formula & case & method & remark & thermodynamic transition level ε(+2/0) referenced to the valence band maximum of monoclinic HfO2 [eV] & thermodynamic transition level ε(0/-1) referenced to the valence band maximum of monoclinic HfO2 [eV] & thermodynamic transition level ε(-1/-2) referenced to the valence band maximum of monoclinic HfO2 [eV] \\
\hline
V_O near the m-HfO2(001)/a-SiO2 interface & 2.5 Å into the monoclinic HfO2 from interface 1 & HISS & one site in one model; the same calculation in HSE06 missed its lab check & 4.13 & 5.83 & 6.29 \\